Calculated properties

a-InGaZnO4 at a low density of 5.24 g/cm³, Ga atom (bonded to 4 O; 3.90 Å from the defect) at an O vacancy holding one H (charge -1; as H on metal; the missing O was bonded to 1 In and 2 Zn; nearest metals In at 1.7 Å, Zn at 1.8 Å, Zn at 1.9 Å, Zn at 2.5 Å and Zn at 3.2 Å) by HSE06 on r²SCAN geometries (remark: such values missed their lab check; a learned potential made the glass; metals trap two of the electrons, and in HSE06 such forms are almost never as stable as charge +1; the sign means little, as η is near 1) => quadrupole coupling C_Q of ⁷¹Ga 15.8 MHz